At the r2SCAN level, Pd$_3$Rh$_3$Sc$_2$ in Pmmm shows a ⟨V$_{Bader}$⟩(Sc) of 9.5 Å3, a ⟨V$_{Bader}$⟩(Rh) of 17.3 Å3 and a ⟨V$_{Bader}$⟩(Pd) of 17.0 Å3. According to r2SCAN, Pd$_{12}$Mn$_3$Nb in P4/mmm has a ⟨V$_{Bader}$⟩(Nb) of 12.5 Å3, a ⟨V$_{Bader}$⟩(Mn) of 11.0 Å3 and a ⟨V$_{Bader}$⟩(Pd) of 16.2 Å3. At the r2SCAN level, Ca$_7$Sr$_2$ in P$\bar{6}$2m shows a ⟨V$_{Bader}$⟩(Sr) of 41.3 Å3 and a ⟨V$_{Bader}$⟩(Ca) of 47.3 Å3. At the r²SCAN+U level, Mn5(SO3)2(SO4)(OH)4·2H2O in P21/m shows a ⟨V$_{Bader}$⟩(Mn) of 10.8 Å3, a ⟨V$_{Bader}$⟩(H) of 2.0 Å3, a ⟨V$_{Bader}$⟩(S) of 9.4 Å3 and a ⟨V$_{Bader}$⟩(O) of 15.5 Å3. At the r2SCAN level, Zr$_2$Sc$_4$Ge$_3$C$_3$ in C2/c shows a ⟨V$_{Bader}$⟩(Sc) of 10.6 Å3, a ⟨V$_{Bader}$⟩(Zr) of 13.6 Å3, a ⟨V$_{Bader}$⟩(Ge) of 27.0 Å3 and a ⟨V$_{Bader}$⟩(C) of 16.8 Å3. At the r2SCAN level, Mg3Au in P63cm shows a ⟨V$_{Bader}$⟩(Mg) of 7.8 Å3 and a ⟨V$_{Bader}$⟩(Au) of 56.1 Å3. According to r²SCAN+rVV10, VCsAt$_3$ in P6$_3$/mmc has a ⟨V$_{Bader}$⟩(Cs) of 40.9 Å3, a ⟨V$_{Bader}$⟩(V) of 13.9 Å3 and a ⟨V$_{Bader}$⟩(At) of 50.3 Å3. At the r2SCAN level, BiCs$_3$O$_4$ in P$\bar{1}$ shows a ⟨V$_{Bader}$⟩(Cs) of 34.8 Å3, a ⟨V$_{Bader}$⟩(Bi) of 16.2 Å3 and a ⟨V$_{Bader}$⟩(O) of 17.9 Å3. According to r2SCAN, Cu$_6$Sr$_2$Sb$_5$ in I4/mmm has a ⟨V$_{Bader}$⟩(Sr) of 19.8 Å3, a ⟨V$_{Bader}$⟩(Cu) of 16.1 Å3 and a ⟨V$_{Bader}$⟩(Sb) of 29.3 Å3. According to r²SCAN+rVV10, RbTeSe in C2 has a ⟨V$_{Bader}$⟩(Rb) of 30.3 Å3, a ⟨V$_{Bader}$⟩(Te) of 43.9 Å3 and a ⟨V$_{Bader}$⟩(Se) of 40.8 Å3. According to r2SCAN, K4Tl3AuO8 in C2/m has a ⟨V$_{Bader}$⟩(K) of 18.1 Å3, a ⟨V$_{Bader}$⟩(Tl) of 17.0 Å3, a ⟨V$_{Bader}$⟩(Au) of 17.5 Å3 and a ⟨V$_{Bader}$⟩(O) of 14.2 Å3. At the r2SCAN level, Cu12Sb4S13 in I-43m shows a ⟨V$_{Bader}$⟩(Cu) of 13.7 Å3, a ⟨V$_{Bader}$⟩(Sb) of 23.4 Å3 and a ⟨V$_{Bader}$⟩(S) of 22.2 Å3. According to r2SCAN, CaZnAl in Imm2 has a ⟨V$_{Bader}$⟩(Ca) of 14.6 Å3, a ⟨V$_{Bader}$⟩(Zn) of 27.0 Å3 and a ⟨V$_{Bader}$⟩(Al) of 23.2 Å3. According to r2SCAN, Sn$_8$FeLa$_4$ in Pmm2 has a ⟨V$_{Bader}$⟩(La) of 24.3 Å3, a ⟨V$_{Bader}$⟩(Fe) of 16.4 Å3 and a ⟨V$_{Bader}$⟩(Sn) of 32.0 Å3. At the r2SCAN level, Pt$_4$Ni$_3$Ta$_2$ in C2/m shows a ⟨V$_{Bader}$⟩(Ta) of 12.0 Å3, a ⟨V$_{Bader}$⟩(Ni) of 11.1 Å3 and a ⟨V$_{Bader}$⟩(Pt) of 17.3 Å3. At the r2SCAN level, La6Pt2In in C2/m shows a ⟨V$_{Bader}$⟩(La) of 27.2 Å3, a ⟨V$_{Bader}$⟩(Pt) of 29.7 Å3 and a ⟨V$_{Bader}$⟩(In) of 46.3 Å3.